Calculated properties

Calculations on the coincidence interface of NiAl(110) with N-terminated wurtzite AlN(000-1) (8:11 surface unit cells, twist angle 12.4°, in-plane strain in AlN of 3.7% and -2.7%) with GGA-PBEsol (remark: not checked against measurements; an idealized interface; the partner is strained, as a thick film wouldn't be; a lower structure may exist; its electronic or magnetic state is unsure) yield a work of cleaving inside the NiAl, leaving its interfacial layer attached of 3.64 J/m².